{"formula": "VCrMn₂", "sg": "P4/mmm", "xc": "r2SCAN", "volume [Å³ per atom]": 14}